Calculated properties

1. vanadium tin telluride VSnTe4 in P2/m, monoclinic: rev-vdW-DF2 (remark: doubtful: it includes the strain energy of another functional's geometry) formation energy per atom -0.19 eV/atom